{"compound": "Ca2YAu3", "space_group": "Cmmm, #65", "method": "HSE06 hybrid DFT", "calculated band gap [eV]": 0.00}
{"compound": "Hf2Co2Zn (100) surface", "space_group": "Immm, #71", "system": "d_slab = 8.0 Å", "method": "mBEEF", "calculated band gap [eV]": 0.00}
{"compound": "double perovskite Ca2FeSbO6", "system": "neutral helium interstitial, 40-site supercell", "method": "HSE06 hybrid DFT", "remark": "not the ground state", "largest shift of a host atom [Å]": 0.267}
{"compound": "palladium sulfate (PdSO4)", "space_group": "C2/c, #15", "system": "hydrogen-on-oxygen substitution (site 2 of 2), substituted fraction x = 1/32", "method": "DFT (PBEsol)", "substitution energy [eV]": 2.83}